First-principles data

According to rVV10, monoclinic IrSnTe<sub>4</sub> (P2/m, No. 10) has a B<sub>0</sub> of 49 GPa. At the PET-OMat-S (machine-learned potential) level, orthorhombic TiBi<sub>2</sub> (Pnma, No. 62) shows a B<sub>0</sub> of 65 GPa.